Task: estimate the r2SCAN result for a neutral Ag-on-Ba antisite defect in Ba₂AgAuSb₂ in P-6m2, #187 (24-atom cell, from the pure elements).
Answer: ΔEf 4.0 eV